Simulation summary

Within rev-vdW-DF2, the reaction Al(EtCp)(CH3)2* → Al(CH3)2* + (EtCp)* on Al/Ir-terminated IrAl(110) (remark: this method puts whole depositions too far uphill) is found to have a reaction energy (each species adsorbed separately) of 0.13 eV.
SiH$_3$I* -> SiH$_2$I* + H* on IrSi(011) with Si termination, in the b < a < c setting was studied in RPBE//rev-vdW-DF2 (remark: not checked against measurements), where its reaction energy (each species adsorbed separately) equals -1.54 eV.
The reaction C5H9O2* + H2O → tBuCOOH + OH* at a full inhibitor layer of pivalic acid (bound by tBuCOOH → C5H9O2* + ½ H2; 3.4 per nm²) on clean Cu(111) surface (1.48 nm² of surface per supercell) was studied in r2SCAN+rVV10 (remark: this method missed its lab check on layers' densities and losses), where its reaction energy (from the separated reactants to the adsorbed products) equals -0.39 eV, its reaction energy (from the separated reactants to the separated products) equals 0.64 eV and its desorption energy of the gaseous product equals 1.02 eV.
B–N bond cleavage in adsorbed BN, leaving B* and N*, on NiAl(110) with mixed Al/Ni termination was studied in rev-vdW-DF2 (remark: not checked against measurements), where its reaction energy (each species adsorbed separately) equals 0.70 eV.
the reaction CCHCHC* → CHCHC* + C* on Si-terminated C49-TiSi2(021) (axes a < c < b) was studied in optB88-vdW//rev-vdW-DF2 (remark: not checked against measurements), where its reaction energy (each species adsorbed separately) equals -0.51 eV.
Within optB88-vdW//r2SCAN+rVV10, the reaction OH* + BuSH → SBu* + H2O (BuSH = butanethiol) on (OH + H)/Si(100)-(2×1) (1 OH and 1 H per dimer, all OH on the same side of the row) (1.18 nm² of surface per supercell) (remark: not checked against measurements) is found to have a reaction energy (from the separated reactants to the adsorbed products) of -0.71 eV, a reaction energy (from the separated reactants to the separated products) of -0.19 eV, a reaction energy (from the separated reactants to the separated products, with the surface annealed) of -0.30 eV and a desorption energy of the gaseous product of 0.52 eV.
HCOOH(ads) → HCOO(ads) + H(ads) on Mo(110) at a Br precoverage of 5.3 nm⁻² (slab area 1.12 × 10⁻¹⁴ cm² per cell) was studied in rev-vdW-DF2 (remark: not checked against measurements; the layer rearranges into a higher form than its reference, and a lower one may exist), where its reaction energy (each species adsorbed separately) equals -1.08 eV.
Within optB88-vdW//rev-vdW-DF2, the H-transfer step from adsorbed CCHCHCHC to the Ru(10$\bar{1}$5) surface, CCHCHCHC* → CCHCHCC* + H* (remark: not checked against measurements) is found to have a reaction energy (each species adsorbed separately) of 0.21 eV.
Within rev-vdW-DF2 on r2SCAN+rVV10 geometries, the reaction Si-N + HBr → Si-Br + H-N of one molecule with one Si-N bond in amorphous Si$_{36}$N$_{22}$C$_{28}$H$_{54}$ (SiCN:H, [H] = 39 at.%) (cleavage of one typical 1.77 Å bond between the attacked Si (bonded to 3 N, 1 C) and N (bonded to 3 Si, at 118° and 122° to the cleaved bond)) (remark: the same calculation in r2SCAN+rVV10 missed its lab check on reaction energies; the glass is a bond-switching model) is found to have a reaction energy (from the free gas and the empty glass, negative if favourable) of -0.55 eV.
The reaction Si-O + HF → Si-F + H-O of one molecule with one Si-O bond in amorphous phase of SiO$_2$ (for one 1.65 Å Si–O bond selected for low product energy, attacked Si coordinated by 4 O, leaving O by 2 Si, Si–O–Si angle 157°) was studied in r2SCAN+rVV10 (remark: this method missed its lab check on reaction energies; a learned potential made the glass), where its reaction energy (from the free gas and the empty glass, negative if favourable) equals -1.20 eV.
Within RPBE//rev-vdW-DF2, the reaction TaNBr* → TaBr* + N* on N-terminated ε-TaN(10-11) (remark: this method puts whole depositions too far uphill) is found to have a reaction energy (each species adsorbed separately) of 0.86 eV.
the dissociation of C$_2$H$_2$* into CHC* and H* on the Si-terminated TiSi(210) surface (lattice parameters b < c < a) was studied in rev-vdW-DF2 (remark: not checked against measurements), where its reaction energy (each species adsorbed separately) equals 0.61 eV.
Within RPBE//rev-vdW-DF2, the reaction CCO* → C2* + O* on Rh(111) precovered with 7.9 O per nm² (1.01 nm² cell) (remark: not checked against measurements; the layer rearranges into a higher form than its reference, and a lower one may exist; the search may have missed a lower arrangement of the layer) is found to have a reaction energy (each species adsorbed separately) of 3.26 eV.
Within r2SCAN+rVV10//rev-vdW-DF2, the F-transfer step from adsorbed W(C$_2$H$_5$)F to the W(110) surface, W(C$_2$H$_5$)F* → W(C$_2$H$_5$)* + F* (remark: this method puts whole depositions too far uphill) is found to have a reaction energy (each species adsorbed separately) of 0.85 eV.
Within r2SCAN+rVV10, the reaction [C2H3O2]* + MoO2Cl2 → Cl* + [C2H3O2]MoO2Cl* at a full inhibitor layer of acetic acid (bound by AcOH → C2H3O2* + ½ H2; 6.8 per nm²) on clean Co(0001) surface (1.47 nm² of surface per supercell) (remark: not checked against measurements) is found to have a reaction energy (from the separated reactants to the adsorbed products) of -0.50 eV.
Within RPBE//rev-vdW-DF2, the reaction Mo(HN(CH3)2)(N(CH3)2)(NH2)* → Mo(N(CH3)2)(NH2)* + HN(CH3)2* on Mo/N-terminated β-Mo2N(001) (remark: this method puts whole depositions too far uphill) is found to have a reaction energy (each species adsorbed separately) of -0.06 eV.
Within rev-vdW-DF2//r2SCAN+rVV10, the reaction [C4H10O3P]H* + Hf(NMe2)4 → [C4H10O3P]Hf(NMe2)3* + HNMe2 (Hf(NMe2)4 = tetrakis(dimethylamido)hafnium) at a full inhibitor layer of butylphosphonic acid (bound by BuPO3H2 + OH* → PC4H10O3* + H2O; 4.5 per nm²), less one molecule per cell, on hydroxylated ($\bar{1}$11) surface of monoclinic ZrO$_2$, with 4.5 bridging OH groups per nm² (1.33 nm² of surface per supercell) (remark: not checked against measurements; a chelated product may be lower; the reference layer relaxed to a lower form) is found to have a reaction energy (from the separated reactants to the adsorbed products) of -1.60 eV and a reaction energy (from the separated reactants to the separated products) of -0.89 eV.
The reaction N (adatom) + P (top layer) → N (top layer) + P (adatom) (an adatom's exchange into the top layer) on clean InP(110) (1.47 nm² cell) was studied in r2SCAN+rVV10 (remark: not checked against measurements), where its reaction energy equals 0.36 eV.
The etch step (*N)2SiF2 + CHF3(g) → (*N)SiF3 + *N(CHF2) (CHF3 breaking the Si-N back bond; once the site has reacted with 1 HF) on non-crystalline Si$_3$N$_4$ with areal densities of 4.3 fluorine atoms/nm² and 4.3 NH groups/nm² (reacting Si: initial d(Si-F) = 1.58, 1.58 Å, d(Si-N) = 1.72, 1.74 Å, 1.72 Å bond broken, 1.16 nm² supercell) was studied in r2SCAN+rVV10 (remark: not checked against measurements; its edge-sharing tetrahedra may be unusually reactive; one patch of a glass that a learned potential made; one site of one small amorphous model; the surface is metastable, as it has a lower form), where its reaction energy (from the separated reactants to the product) equals -0.80 eV.
cleavage of hydrogen from surface-bound SiHI, with SiI and H both staying adsorbed, on tetragonal MoSi$_2$(112) terminated by silicon was studied in optB88-vdW//rev-vdW-DF2 (remark: not checked against measurements; the surface itself rearranges), where its reaction energy (each species adsorbed separately) equals -0.10 eV.
Within PBE0-D3(BJ) on r2SCAN+rVV10 geometries, the reaction Si-N + HF → Si-F + H-N of one molecule with one Si-N bond in amorphous Hf2Si2O5N2 (mean over 2 typical bonds) (remark: the same calculation in r2SCAN+rVV10 missed its lab check on reaction energies; a learned potential made the glass; the search is unsure in glasses with a metal; many such bonds gave no path; at some sites the attacked bond doesn't fully break) is found to have a reaction energy (from the free gas and the empty glass, negative if favourable) of -0.36 eV.
dissociation of adsorbed CH$_3$CHCH$_2$ into CH$_2$CHCH$_2$* and H* on Si-terminated NiSi$_2$(111) was studied in rev-vdW-DF2 (remark: not checked against measurements), where its reaction energy (each species adsorbed separately) equals 0.15 eV.
cyclo[CCHCHCHCH]* → CHCHCHCHC* on the N/Ti-terminated (100) surface of TiN was studied in RPBE//rev-vdW-DF2 (remark: not checked against measurements), where its reaction energy (each species adsorbed separately) equals 1.42 eV.
the reaction AlCpCl* → Al(Cp)* + Cl* on Al-terminated Al3Ti(110) was studied in RPBE//rev-vdW-DF2 (remark: this method puts whole depositions too far uphill), where its reaction energy (each species adsorbed separately) equals 0.06 eV.
Within r2SCAN+rVV10, the reaction HfCpCl3 → Hf(C5H5)Cl2* + Cl* (HfCpCl3 = trichloro(cyclopentadienyl)hafnium) on a-TiO$_2$ (4.1 OH/nm²) (1.46 nm² of surface per supercell) (remark: not checked against measurements; one patch of a glass that a learned potential made; the product is barely a minimum) is found to have a reaction energy (from the separated reactants to the adsorbed products) of -1.46 eV.
Within r2SCAN+rVV10, the reaction SiCl2(g) → SiCl2* (addition to dangling bonds; the Si atom bridges the two sites) at neighbouring atoms of two dimers in one row (bare Ge and bare Ge) on clean Ge(001)-(2×1) (slab model with a 2.56 nm² lateral cell) (remark: not checked against measurements) is found to have a reaction energy (from the separated reactants to the product) of -2.25 eV.
Within rev-vdW-DF2, the reaction CoCp(CO)2* → Co(cyclo[CCHCHCHCH])(CO)2* + H* on Si-terminated CoSi2(111) precovered with 1.3 Co(Cp) per nm² (slab area 1.49 × 10⁻¹⁴ cm² per cell) (remark: this method puts whole depositions too far uphill; an adsorbed state may be short-lived) is found to have a reaction energy (each species adsorbed separately) of -0.09 eV.
The reaction O-H* + Ru(EtCp)2 → O-Ru(EtCp)* + EtCpH (Ru(EtCp)2 = bis(ethylcyclopentadienyl)ruthenium) at a full inhibitor layer of (dimethylamino)trimethylsilane (bound by SiMe3(NMe2) + H* → SiC3H9* + C2H7N; 2.7 per nm²) on amorphous WO$_3$ with an OH density of 4.1 nm⁻², as a model of native W oxide (1.46 nm² of surface per supercell) was studied in r2SCAN+rVV10 (remark: not checked against measurements; one patch of a glass that a learned potential made), where its reaction energy (from the separated reactants to the adsorbed products) equals 2.40 eV and its reaction energy (from the separated reactants to the separated products) equals 3.22 eV.
Within rev-vdW-DF2//r2SCAN+rVV10, the ligand transfer F* + Hacac → acac* + HF, which hands acac to a top Al atom (originally bonded to 4 F and 2 O) on amorphous-phase AlOF (periodic surface cell, 1.39 nm² in area) (remark: not checked against measurements; one site of one small amorphous model; other bonds change too; the starting site has a lower form) is found to have a reaction energy (from the separated reactants to the adsorbed products, before desorption) of 0.81 eV.
Within optB88-vdW//rev-vdW-DF2, CHC* → C2* + H* on Al/Sc-terminated Al$_3$Sc(111) (remark: not checked against measurements; the surface itself rearranges) is found to have a reaction energy (each species adsorbed separately) of -0.26 eV.
RhCl(CO)* → RhCl* + CO* on Al/Rh-terminated RhAl(110) was studied in r2SCAN+rVV10//rev-vdW-DF2 (remark: this method puts whole depositions too far uphill), where its reaction energy (each species adsorbed separately) equals 0.54 eV.
the reaction acac* → CH3C(O)CC(CH3)O* + H* on Al-terminated RuAl(100) (acac: acetylacetonate) was studied in optB88-vdW//rev-vdW-DF2 (remark: not checked against measurements), where its reaction energy (each species adsorbed separately) equals -0.07 eV.